Computed values

| Compound | System | Theory | Remark | Result |
|---|---|---|---|---|
| clean tungsten (110) surface | reaction HfCp(NMe2)3 → C11H22HfN3* + H* (by C-H scission; HfCp(NMe2)3 = (cyclopentadienyl)tris(dimethylamido)hafnium) at a full inhibitor layer of pyrrole (bound by pyrrole → C4H4N* + ½ H2; 4.7 per nm²), in-plane cell area 1.48 nm² | r2SCAN+rVV10 | not checked against measurements | transition-state energy referenced to the reactants at infinite separation 0.88 eV; transition-state energy relative to the adsorbed state 1.94 eV; change in transition-state energy due to the inhibitor (inhibited − uninhibited, most favorable site on each) 4.09 eV |
| α-cristobalite SiO2(101) with 4.9 single silanols per nm² | reaction La-O-H* + Hf(NMe2)4 → La-O-Hf(NMe2)3* + HNMe2 (next cycle's ligand exchange; following O-H* + LaCp3 → O-La(C5H5)2* + CpH and then O-La(C5H5)2* + H2O → O-La(C5H5)(OH)* + CpH and then O-La(C5H5)(OH)* + H2O → O-La(OH)2* + CpH; the grafted La is bonded to two O and two OH of the surface), 1.63 nm² cell | HSE06-D3(BJ)//r2SCAN+rVV10 | r2SCAN+rVV10 missed its lab check on barriers; a barrierless path may exist; a lower path may exist | apparent barrier referenced to separated reactants -1.77 eV; energy barrier of the reverse surface reaction, from adsorbed products 1.17 eV; energetic span of the reaction path, desorption included (largest rise from any state to a later one) 1.14 eV |
| NH2/NH-terminated amorphous Si3N4 (4.3 NH2/nm², 4.3 NH/nm²) | reaction Ru(PhEt)(Et-chd) → Ru(PhEt)* + Et-chd (Ru(PhEt)(Et-chd) = (1-ethyl-1,4-cyclohexadiene)(ethylbenzene)ruthenium) at a full inhibitor layer of butanal (bound by butanal → C4H8O*; 0.9 per nm²), in-plane cell area 1.16 nm² | HSE06-D3(BJ)//r2SCAN+rVV10 | not checked against measurements; from a constrained structure, not a true saddle; its edge-sharing tetrahedra may be unusually reactive; one patch of a glass that a learned potential made; the slab has a lower form | transition-state energy referenced to the reactants at infinite separation 0.68 eV; transition-state energy relative to the adsorbed state 1.85 eV; change in transition-state energy due to the inhibitor (inhibited − uninhibited, most favorable site on each) -0.14 eV |
| amorphous Ta2O5 surface with an OH density of 4.7 nm⁻² | reaction O-H* + MoO2Br2 → O-MoO2Br* + HBr, in-plane cell area 1.27 nm² | ωB97M-V//r2SCAN+rVV10 | r2SCAN+rVV10 missed its lab check on barriers; a lower path may exist; one patch of a glass that a learned potential made; the slab has a lower form | transition-state energy referenced to the reactants at infinite separation -0.85 eV |